Calculated properties

Compound  Symmetry  Method  Result
Ba<sub>2</sub>Pd<sub>4</sub>Sn<sub>3</sub>Sb  P-4m2  DFT-r2SCAN  ratio of absorption cross-section to particle volume for a small sphere suspended in water at wavelengths of 400 to 700 nm 30 μm²/μm³; ratio of absorption cross-section to particle volume for a small sphere suspended in water at wavelengths of 700 to 1350 nm 5.0 μm²/μm³
K<sub>2</sub>PuO<sub>2</sub>F<sub>4</sub>  C2/m  DFT-r2SCAN  effective mass of holes in the b direction 16 m0
CoV2S4  C2/m  DFT-r2SCAN  average QTAIM charge of Co 0.93 e; average QTAIM charge of V 1.51 e; average QTAIM charge of S -0.99 e
Cs<sub>2</sub>Pt(CO<sub>3</sub>)<sub>2</sub>  C2/m  DFT-r2SCAN  energy offset between the first and second valence bands 0.50 eV
K2Pd3Te4  Fmmm  DFT-HSE06  calculated direct gap E<sub>g</sub>^dir 0.90 eV; calculated band gap with SOC 0.58 eV; calculated spin-orbit-corrected direct band-gap energy 0.88 eV
NbIr<sub>2</sub>  I4<sub>1</sub>/amd  DFT-r2SCAN  cell volume per atom 15.2 Å³/atom
Rb<sub>2</sub>CaEuP<sub>2</sub>  P-4m2  r2SCAN+rVV10  cell volume per atom 33.6 Å³/atom
La<sub>5</sub>Zn<sub>4</sub>Ge  P4/mmm  DFT-r2SCAN  interband part of Im ε(ω) at a photon energy of 0.5 eV 78; interband part of Im ε(ω) at a photon energy of 0.75 eV 40; interband part of Im ε(ω) at a photon energy of 1 eV 28; interband part of Im ε(ω) at a photon energy of 1.25 eV 35; interband part of Im ε(ω) at a photon energy of 1.5 eV 27; interband part of Im ε(ω) at a photon energy of 2 eV 22
Cu5Te6  C2/m  DFT-r2SCAN  plasma energy ħω_p 4.62 eV; r.m.s. Fermi speed 5.79 ×10⁵ m/s; interconnect figure of merit ρλ 14.4 ×10⁻¹⁶ Ω m²; minimum plasma frequency 4.25 eV; ħω_p (max) 5.13 eV; product of bulk resistivity and mean free path (ρ<sub>0λ</sub>) along the optimal axis 12.2 ×10⁻¹⁶ Ω m²
Ba<sub>2</sub>Cu<sub>4</sub>BiSb<sub>3</sub>  P-4m2  DFT-r2SCAN  lightness (L*) 71; CIELAB a* -3; yellowness (b*) -7; CIELAB chroma C* 8
Lu2GeBr2  R-3m  r2SCAN+rVV10  ΔH<sub>f</sub> -1.58 eV/atom
SrLaNiRuO<sub>6</sub>  Pc  r2SCAN+U shifted to the HSE06 gap  n<sub>∞</sub> 2.38; optical permittivity ε<sub>opt</sub> 5.68; index of refraction n for 589 nm light 2.55; birefringence in the long-wavelength limit 0.025; optical birefringence at 589 nm 0.045; absorption threshold for vertical transitions at α = 1 μm⁻¹ 2.71 eV
YRuIr2B  P4/mmm  DFT-r2SCAN  modulus of rigidity 135 GPa; Young's modulus E 338 GPa; Poisson's coefficient ν 0.25; mass density 13.2 g/cc; hydrostatic bulk modulus 229 GPa; A^U 0.27
Nb12SnSb3  Pmmm  DFT-r2SCAN  single-crystal elastic constant C11 313 GPa; single-crystal elastic constant C12 114 GPa; single-crystal elastic constant C13 110 GPa; single-crystal elastic constant C22 312 GPa; single-crystal elastic constant C23 111 GPa; single-crystal elastic constant C33 313 GPa
LaZnSn<sub>2</sub>  P4/nmm  DFT-r2SCAN  λ<sub>dip</sub> (reflectance) 450 nm; reflectance at the dip 50 %
CrZrVO6  P42nm  r2SCAN+U  density of states effective mass for electrons 1.0 m0; effective conduction band density of states (300 K) 2.7e+19 cm^-3; energy distance to the next-lowest conduction band with the same spin orientation 0.13 eV; separation between E<sub>c</sub>↑ and E<sub>c</sub>↓ 0.44 eV; valence-band hole effective mass 3.0 m0; m<sub>dh</sub>* 3.9 m0
BaAg<sub>2</sub>Al<sub>5</sub>  Immm  DFT-r2SCAN  modulus of rigidity 44.5 GPa; Young's modulus E 110 GPa; Poisson's coefficient ν 0.24; mass density 4.89 g/cc; hydrostatic bulk modulus 71.0 GPa; A^U 0.13
La4Pd12Ag  Im-3m  DFT-r2SCAN  avg. Bader vol. (La) 19.6 Å^3; avg. Bader vol. (Pd) 19.0 Å^3; avg. Bader vol. (Ag) 18.0 Å^3
Na<sub>2</sub>Ti(BO<sub>3</sub>)<sub>2</sub>  C2/m  DFT-r2SCAN  E<sub>g</sub> (r2SCAN, no SOC) 2.78 eV
Sr<sub>6</sub>Ge<sub>2</sub>NF  Fm-3m  r2SCAN+rVV10  zz component of the F electric-field-gradient tensor in its principal axis system 0.00 ×10²¹ V/m²
Sr2ErBiO6  P21/c  DFT-r2SCAN  shortest Bi–O bond length 2.10 Å; shortest Er–O bond length 2.21 Å; shortest Sr–O bond length 2.52 Å
Y<sub>4</sub>N<sub>2</sub>Te<sub>2</sub>Se  C2/m  DFT-r2SCAN  ΔH<sub>f</sub> -1.87 eV/atom
TaRu<sub>2</sub>  Pnma  DFT-r2SCAN  tantalum 5d occupation number per atom 3.7; centre of gravity of the occupied Ta 5d states with respect to the Fermi energy -3.11 eV; ruthenium 4d occupation number per atom 7.3; centre of gravity of the occupied Ru 4d states with respect to the Fermi energy -2.70 eV
Pd<sub>3</sub>Sn<sub>2</sub>P  Cmc2<sub>1</sub>  DFT-r2SCAN  average QTAIM charge of Pd -0.36 e; average QTAIM charge of Sn 0.63 e; average QTAIM charge of P -0.19 e